First-principles data

Mg2ZrTi, (110)-oriented slab, thickness ≈ 8 Å, Ag substituted for the outermost Mg; PBEsol; mean nearest-neighbour (NN) spacing: 2.766 angstrom; z_max − z_min of the atomic positions: 6.245 angstrom; first-neighbor distance from a substitutional site to the film's host atoms: 2.710 angstrom
tetragonal CsLiCl2 (001) surface [No. 129], 9.4 Å thick layer; HSE06; mean nearest-neighbour (NN) spacing: 2.682 angstrom; slab thickness between the outermost nuclei: 6.243 angstrom; shortest interatomic distance: 2.327 angstrom
orthorhombic ScPdP (001) surface [No. 62], 11.2 Å thick layer; r2SCAN; mean nearest-neighbour (NN) spacing: 2.508 angstrom; slab thickness between the outermost nuclei: 9.937 angstrom; shortest interatomic distance: 2.421 angstrom
rhombohedral Ru2PtAg (11-20) surface [No. 160], 4.1 Å thick layer; r2SCAN; mean nearest-neighbour (NN) spacing: 2.573 angstrom; slab thickness between the outermost nuclei: 2.915 angstrom; shortest interatomic distance: 2.387 angstrom
orthorhombic Li2ZrO3 (100) surface [No. 65], 8.4 Å thick layer; HSE06; mean nearest-neighbour (NN) spacing: 1.957 angstrom; slab thickness between the outermost nuclei: 6.567 angstrom; shortest interatomic distance: 1.894 angstrom
Mg3Y3Zn2Al, (10-10)-oriented slab, ~13 Å thick, indexed on the ordered crystal's axes, outermost Y replaced by Dy; PBEsol; mean nearest-neighbour (NN) spacing: 2.858 angstrom; z_max − z_min of the atomic positions: 11.82 angstrom; first-neighbor distance from a substitutional site to the film's host atoms: 3.004 angstrom
hexagonal TaIrAl (10-10) surface [No. 189], 12.8 Å thick layer; r2SCAN; mean nearest-neighbour (NN) spacing: 2.609 angstrom; slab thickness between the outermost nuclei: 10.98 angstrom; shortest interatomic distance: 2.505 angstrom
TaW4Mo4, (100) film, about 10 Å thick (on the ordered crystal's own axes), with Cr for the outermost Mo; PBEsol; mean nearest-neighbour (NN) spacing: 2.640 angstrom; z_max − z_min of the atomic positions: 7.546 angstrom; first-neighbor distance from a substitutional site to the film's host atoms: 2.621 angstrom
tetragonal IrAl3 (100) surface [No. 136], 6.5 Å thick layer; r2SCAN; mean nearest-neighbour (NN) spacing: 2.450 angstrom; slab thickness between the outermost nuclei: 4.866 angstrom; shortest interatomic distance: 2.379 angstrom
rhombohedral ScIn2AlN4 (11-20) surface [No. 160], 4.7 Å thick layer; r2SCAN; mean nearest-neighbour (NN) spacing: 2.076 angstrom; slab thickness between the outermost nuclei: 3.426 angstrom; shortest interatomic distance: 1.917 angstrom
GdVO4 [I41/amd], (100) surface, 10.8 Å film; PBEsol; mean nearest-neighbour (NN) spacing: 1.802 angstrom; slab thickness between the outermost nuclei: 9.685 angstrom; shortest interatomic distance: 1.662 angstrom
trigonal PdF3 (10-10) surface [No. 150], 10.9 Å thick layer; r2SCAN; mean nearest-neighbour (NN) spacing: 1.937 angstrom; slab thickness between the outermost nuclei: 8.783 angstrom; shortest interatomic distance: 1.850 angstrom
tetragonal Cd2Zn3Se5 (100) surface [No. 119], 8.2 Å thick layer; HSE06; mean nearest-neighbour (NN) spacing: 2.476 angstrom; slab thickness between the outermost nuclei: 6.864 angstrom; shortest interatomic distance: 2.413 angstrom
TaNi5 [C2/m], (100) surface, 15.2 Å film; r2SCAN; mean nearest-neighbour (NN) spacing: 2.476 angstrom; slab thickness between the outermost nuclei: 13.84 angstrom; shortest interatomic distance: 2.453 angstrom
monoclinic Ga4N3As (010) surface [No. 8], 5.0 Å thick layer; r2SCAN; mean nearest-neighbour (NN) spacing: 1.953 angstrom; slab thickness between the outermost nuclei: 4.570 angstrom; shortest interatomic distance: 1.846 angstrom
monoclinic Cs4PtO4 (010) surface [No. 12], 6.6 Å thick layer; r2SCAN; mean nearest-neighbour (NN) spacing: 2.275 angstrom; slab thickness between the outermost nuclei: 5.627 angstrom; shortest interatomic distance: 1.916 angstrom
rhombohedral SnGe4Se4Te (11-20) surface [No. 160], 8.0 Å thick layer; HSE06; mean nearest-neighbour (NN) spacing: 2.608 angstrom; slab thickness between the outermost nuclei: 6.385 angstrom; shortest interatomic distance: 2.492 angstrom
tetragonal In3Ga2Sb5 (100) surface [No. 119], 6.7 Å thick layer; r2SCAN; mean nearest-neighbour (NN) spacing: 2.738 angstrom; slab thickness between the outermost nuclei: 5.188 angstrom; shortest interatomic distance: 2.655 angstrom
EuPdGe3 [I4mm], (100) surface, 4.4 Å film; PBEsol; mean nearest-neighbour (NN) spacing: 2.636 angstrom; slab thickness between the outermost nuclei: 2.543 angstrom; shortest interatomic distance: 2.490 angstrom
trigonal Mg2SeI2 [No. 164], 2D sheet, 1-layer slab; HSE06+D3; mean nearest-neighbour (NN) spacing: 2.818 angstrom; z_max − z_min of the atomic positions: 6.500 angstrom; lattice parameter a: 4.005 angstrom
tetragonal Hf4NiGe (100) surface [No. 97], 12.9 Å thick layer; r2SCAN; mean nearest-neighbour (NN) spacing: 2.677 angstrom; slab thickness between the outermost nuclei: 11.35 angstrom; shortest interatomic distance: 2.577 angstrom
MnIr3 [Pm-3m], (111) surface, 8.7 Å film; r2SCAN; mean nearest-neighbour (NN) spacing: 2.656 angstrom; slab thickness between the outermost nuclei: 6.755 angstrom; shortest interatomic distance: 2.640 angstrom
tetragonal Zr2Pt2GaSb (110) surface [No. 122], 6.6 Å thick layer; r2SCAN; mean nearest-neighbour (NN) spacing: 2.629 angstrom; slab thickness between the outermost nuclei: 4.848 angstrom; shortest interatomic distance: 2.560 angstrom
monoclinic MgIrO4 (001) surface [No. 14], 7.5 Å thick layer; r2SCAN; mean nearest-neighbour (NN) spacing: 1.902 angstrom; slab thickness between the outermost nuclei: 6.683 angstrom; shortest interatomic distance: 1.798 angstrom
rhombohedral Y4Zn3Sn (10-10) surface [No. 166], 5.8 Å thick layer; r2SCAN; mean nearest-neighbour (NN) spacing: 2.970 angstrom; slab thickness between the outermost nuclei: 4.471 angstrom; shortest interatomic distance: 2.873 angstrom
hexagonal ZrV2 (10-10) surface [No. 194], 4.5 Å thick layer; r2SCAN; mean nearest-neighbour (NN) spacing: 2.549 angstrom; slab thickness between the outermost nuclei: 2.934 angstrom; shortest interatomic distance: 2.367 angstrom
SrAg2Te2 [C2/c], (010) surface, 8.8 Å film; HSE06; mean nearest-neighbour (NN) spacing: 2.821 angstrom; slab thickness between the outermost nuclei: 7.194 angstrom; shortest interatomic distance: 2.694 angstrom
orthorhombic Rh3Co7 (110) surface [No. 38], 7.8 Å thick layer; r2SCAN; mean nearest-neighbour (NN) spacing: 2.409 angstrom; slab thickness between the outermost nuclei: 7.330 angstrom; shortest interatomic distance: 2.297 angstrom
tetragonal SrRu2Ge2 (100) surface [No. 139], 6.4 Å thick layer; r2SCAN; mean nearest-neighbour (NN) spacing: 2.591 angstrom; slab thickness between the outermost nuclei: 4.508 angstrom; shortest interatomic distance: 2.383 angstrom
hexagonal SrRuGe3 (10-10) surface [No. 194], 10.6 Å thick layer; r2SCAN; mean nearest-neighbour (NN) spacing: 2.602 angstrom; slab thickness between the outermost nuclei: 9.327 angstrom; shortest interatomic distance: 2.410 angstrom
tetragonal Ta2Nb (100) surface [No. 139], 11.5 Å thick layer; r2SCAN; mean nearest-neighbour (NN) spacing: 2.791 angstrom; slab thickness between the outermost nuclei: 9.693 angstrom; shortest interatomic distance: 2.722 angstrom
tetragonal MgYAu2 (110) surface [No. 123], 7.2 Å thick layer; r2SCAN; mean nearest-neighbour (NN) spacing: 2.868 angstrom; slab thickness between the outermost nuclei: 5.157 angstrom; shortest interatomic distance: 2.774 angstrom